Computed values

formula, symmetry, method, isotropic shear modulus μ (Hill approximation) [GPa], Hill Young's modulus E_H [GPa], second-order elastic constant C11 [GPa], second-order elastic constant C12 [GPa], second-order elastic constant C13 [GPa], second-order elastic constant C33 [GPa]
NbZrTiO6, "P3m1, trigonal", SevenNet-0 (machine-learned potential), 84.48, 223.6, 326.1, 147.3, 171.2, 272.5